DFT results

[HSE06] Mg₈LaZn₄ (C2/m): D(E) averaged from about 0.4 eV below to about 0.4 eV above EF = 0.296 states/eV per atom
[PBEsol] Ti₃TaRu₃Co (P4mm), neutral Ti monovacancy (site 3 of 3), 32-atom supercell: D(E) averaged from about 0.4 eV below to about 0.4 eV above EF = 0.644 states/eV per atom, spin polarization near the Fermi level = 6.55 %, M_tot per cell = 2.109 μB, maximum spin magnetic moment on a single atom = 0.495 μB
[PBEsol] LaPtGe2 (P21/m), neutral La vacancy, 32-atom cell: D(E) averaged from about 0.4 eV below to about 0.4 eV above EF = 0.435 states/eV per atom
[BEEF-vdW] Hf2Ti2Cr3N7 (R3m), As substituting for N (site 6 of 7), 14.3% As: D(E) averaged from about 0.4 eV below to about 0.4 eV above EF = 0.399 states/eV per atom, spin polarization near the Fermi level = -21.30 %, M_tot per cell = 5.113 μB, maximum spin magnetic moment on a single atom = 2.365 μB
[LDA] YZnSn (P6₃/mmc), Pb-for-Sn substitution, 1-in-12 replacement: D(E) averaged from about 0.4 eV below to about 0.4 eV above EF = 0.206 states/eV per atom
[HISS] MgScPt (Pnma): D(E) averaged from about 0.4 eV below to about 0.4 eV above EF = 0.421 states/eV per atom
[PBEsol] Ta₂W₅MoN₈ (P1): D(E) averaged from about 0.4 eV below to about 0.4 eV above EF = 0.441 states/eV per atom
[SOGGA] Ti₅Co₃ (P4/mmm), Pd-for-Co substitution (13-fold site), 1-in-12 replacement (remark: doubtful: the cells may be in different spin or electronic states, so their differences needn't come from the stated change): D(E) averaged from about 0.4 eV below to about 0.4 eV above EF = 1.066 states/eV per atom, M_tot per cell = 5.029 μB, maximum spin magnetic moment on a single atom = 0.784 μB
[r2SCAN] SmBi₂O₄Cl (P4/mmm), S-for-Cl substitution, 1-in-4 replacement (remark: doubtful: the cell isn't fully relaxed): D(E) averaged from about 0.4 eV below to about 0.4 eV above EF = 0.434 states/eV per atom, spin polarization near the Fermi level = 79.69 %, M_tot per cell = 19 μB, maximum spin magnetic moment on a single atom = 4.863 μB
[PBEsol] Cr₂₃C₆ (Fm3̄m), Ge-for-Cr substitution (12-fold site), 1-in-23 replacement: D(E) averaged from about 0.4 eV below to about 0.4 eV above EF = 0.810 states/eV per atom
[r²SCAN+D3(BJ)-ATM] Ba₂VS₄ (P2₁/m), neutral Ba monovacancy (11-fold site), 28-atom supercell: D(E) averaged from about 0.4 eV below to about 0.4 eV above EF = 0.304 states/eV per atom, spin polarization near the Fermi level = 73.29 %, M_tot per cell = 1.999 μB, maximum spin magnetic moment on a single atom = 0.838 μB
[rVV10] Ni₅SiAs (P4/mmm): D(E) averaged from about 0.4 eV below to about 0.4 eV above EF = 0.537 states/eV per atom
[MS-B86bl] TiNi6Ge (P4/mmm): D(E) averaged from about 0.4 eV below to about 0.4 eV above EF = 0.611 states/eV per atom
[r2SCAN] Mg4La2PtAg (Amm2), neutral La vacancy (next to 3 Ag and 10 Mg), 32-atom cell: D(E) averaged from about 0.4 eV below to about 0.4 eV above EF = 0.564 states/eV per atom
[LDA] Ti₂NbMoSe₈ (P1), Bi-for-Se substitution (site 1 of 4), 1-in-32 replacement: D(E) averaged from about 0.4 eV below to about 0.4 eV above EF = 0.608 states/eV per atom
[HSE06] Sr₂Au₃Al₆ (P31m), Ca-for-Sr substitution, 1-in-6 replacement: D(E) averaged from about 0.4 eV below to about 0.4 eV above EF = 0.335 states/eV per atom